First-principles data

| Formula | Theory | Result |
|---|---|---|
| Pt/Ru(0001) under −1% strain at 160 °C and 10000 Pa | VASP (RPBE) | energy change of the most favourable swap with the second atomic layer 0.53 eV; activation barrier for the O + H reaction 0.96 eV; activation barrier for OH + H 0.57 eV; log₁₀ of the cleaning time t_clean in s -0.98 |
| (0001) surface of osmium strained by +2% and held at 160 °C under a pressure of 100 Pa | VASP (RPBE) | energy change of the most favourable swap with the second atomic layer 0.00 eV; activation barrier for the O + H reaction 1.53 eV; activation barrier for OH + H 1.01 eV; log₁₀ of the cleaning time t_clean in s 5.75 |
| Pt/Rh(111) under +0.5% strain at 180 °C and 10000 Pa | RPBE | energy change of the most favourable swap with the second atomic layer 0.43 eV; activation barrier for the O + H reaction 0.84 eV; activation barrier for OH + H 0.23 eV |